FeIn$_2$Te$_4$ in P$\bar{3}$m1, no. 164 was studied in r2SCAN+rVV10, where its magnetic moment equals 0.00 μB per atom. Within r2SCAN+rVV10, Tl2MgSnTe4 in I-42m is found to have a magnetic moment of 0.00 μB per atom.